1. gaseous Mo(MeCp)(CO), name: carbonyl(methylcyclopentadienyl)molybdenum: ωB97M-V//ωB97X-D3(BJ) (remark: a ground state's spin is unsure) electronic energy of the sextet relative to the doublet 0.14 eV, electronic energy of the quartet relative to the doublet 0.27 eV
2. gaseous FeI2(CO)3⁺, doublet, rearranged, cation of: tricarbonyldiiodoiron: B2GP-PLYP-D3(BJ)//ωB97X-D3(BJ) (remark: a ground state's spin is unsure; lacks the spin-orbit correction) electronic energy of the sextet relative to the doublet 0.10 eV
3. gaseous MnCp2, name: bis(cyclopentadienyl)manganese: ωB97M-V//ωB97X-D3(BJ) (remark: a ground state's spin is unsure) electronic energy of the sextet relative to the doublet 0.01 eV
4. gaseous Mn(EtCp)2, name: bis(ethylcyclopentadienyl)manganese: PBE0-D3(BJ)//ωB97X-D3(BJ) (remark: a ground state's spin is unsure) electronic energy of the sextet relative to the doublet -0.19 eV
5. gaseous PdO2⁺, doublet, cation of: palladium dioxide: r2SCAN-D4//ωB97X-D3(BJ) electronic energy of the sextet relative to the doublet 0.74 eV
6. gaseous MoCp(CO), name: carbonyl(cyclopentadienyl)molybdenum: r2SCAN-D4//ωB97X-D3(BJ) (remark: a ground state's spin is unsure) electronic energy of the sextet relative to the doublet 0.00 eV, electronic energy of the quartet relative to the doublet 0.28 eV
7. gaseous NiO2⁺, doublet, cation of: nickel dioxide: PBE0-D3(BJ)//ωB97X-D3(BJ) electronic energy of the sextet relative to the doublet 0.14 eV
8. gaseous MnCl(CO)5⁺, doublet, cation of: pentacarbonylchloromanganese: B2GP-PLYP-D3(BJ)//ωB97X-D3(BJ) (remark: a ground state's spin is unsure) electronic energy of the sextet relative to the doublet 0.04 eV